r2SCAN predicts that a neutral interstitial H atom in anti-Th3P4-type Yb4As3 (28-atom host supercell, Yb-rich regime) has a ΔE_f of 0.80 eV.

r2SCAN predicts that Ba3Al4 (space group Immm, orthorhombic) has a near-Fermi-level density of states (DOS, window half-width ≈ 0.2 eV) of 0.931 states/eV per atom.